The reaction 1/2 N2(g) → N(surface) on N/NiAl(110) with 1.1 N atoms nm⁻² adsorbed on the originally clean surface (periodic surface cell, 0.92 nm² in area) was studied in rev-vdW-DF2//r2SCAN+rVV10 (remark: r2SCAN+rVV10 missed its lab check), where its mean reaction energy between zero coverage and this coverage equals -0.37 eV.
In adatom on free-standing 1H-MoS2 monolayer with a Mo monovacancy was studied in HSE06+rVV10 on r2SCAN+rVV10 geometries (remark: not checked against measurements; leaving the opening costs more), where its penetration barrier through the sheet from the most stable site equals 2.31 eV.
Within BEEF-vdW on rescaled rev-vdW-DF2 geometries, the Rh(111) slab with a single B-for-Rh substitution at 2.2 Å depth (B does not stay on-site when relaxed) (remark: the same calculation in rev-vdW-DF2 missed its lab check on pure metals) is found to have a substitution energy E_sub with BH3 gas minus 3/2 H2 as the B reservoir and solid Rh as the Rh reservoir of -0.20 eV and an energy of segregation from the corresponding site 4.3 Å deep to this site (negative if favorable) of -0.54 eV.
the sixth transition state in the aqueous cleavage of the Si-N bond of Si(NH2)3-N(SiH3)2 (a cluster model of silicon nitride) by water (helped by H3PO4) (3 further explicit waters, etchant at 1 mol/L, associative path; at this point: Si-N breaks) was studied in ωB97M-V/SMD//B3LYP-D4, where its Wiberg bond order between the central Si and the leaving N equals 0.14, its IAO atomic charge at the Si centre equals 1.78 e and its q_IAO(leaving N) equals -1.16 e.